{"formula": "Ba2La2Zr3TiN10", "sg": "I4mm, #107", "xc": "WC", "remark": "doubtful: it includes the strain energy of another functional's geometry", "energy of mixing from BaLaTi2N5 and BaLaZr2N5 in the P4/mmm structure [meV/atom]": 2.703}